Formula & Space group & Functional & Computed bandgap energy [eV] \\
\hline
SrCa2LaRh & P4/mmm & HISS & 0.00 \\
MgCu₂InGaS₅ & No. 8 & DFT-HSE06 & 1.49 \\